According to TASK, the (100) ZnAgAsO₄ surface [I-4, tetragonal] (12.4 Å slab) has an ionisation energy of 6.66 eV.
According to DFT-PBEsol, a Si atom occupying a C lattice site in PbHf₂C [P6₃/mmc, hexagonal] (1-in-8 replacement) has an electronic DOS in a window of about ±0.4 eV centered on the Fermi energy of 0.390 states/eV per atom.
According to Hartree-Fock, Sn₂Pb₅Se₇ [P-1, triclinic] (remark: doubtful) has a theoretical maximum bandgap in the neighbourhood of the Fermi energy of 4.601 eV and a theoretical electronic gap between occupied and empty levels of 4.601 eV.
At the r2SCAN+SOC level, Rh₃W [P6₃/mmc, hexagonal] (remark: doubtful: the average over energy may be far from the value at the Fermi level itself, and can even change the other way) shows an electronic DOS in a window of about ±0.4 eV centered on the Fermi energy of 0.690 states/eV per atom.
At the DFT-r2SCAN level, Bi substituting for Sb (13-fold site) in Ti2Fe3Sb2 [R3m] (1 in 8) shows a substitution energy of 1.66 eV.
At the SCAN level, MgZnGa4Se6Te2 [C2] shows a harmonic mean of the directional hole effective masses of 0.362 m0.
According to rVV10, an I atom occupying a Br lattice site in SnCs₂Br₂Cl₄ [I4/mmm, tetragonal] (1-in-8 replacement) (remark: doubtful: it includes the strain energy of another functional's geometry) has a substitution energy of 0.52 eV.
According to HSE12s+SOC, a neutral vacancy on the Sc sublattice in GaZrSc₂N [P4/mmm, tetragonal] (supercell of 30 atoms) has an electronic DOS in a window of about ±0.4 eV centered on the Fermi energy of 0.401 states/eV per atom.
At the HSE06+D3 level, a 2D form of TiZr₃Se₈ [R-3m, rhombohedral] (2 monolayers) shows a theoretical direct band gap of 0.725 eV.
At the DFT-PBEsol level, Nb₂Zr₂C₃ [R-3m, rhombohedral] shows a volume per atom of 13.2 Å³ per atom.
At the DFT (LDA) level, ZnCuTi₆ [P4/mmm, tetragonal] shows an electronic DOS in a window of about ±0.4 eV centered on the Fermi energy of 1.384 states/eV per atom.
According to DFT-r2SCAN, a neutral vacancy on the Sc sublattice in PtRhScY [P4mm, tetragonal] (supercell of 32 atoms) has an average outward displacement of the defect's nearest neighbors of 0.089 Å and a largest atomic shift in the host crystal of 0.275 Å.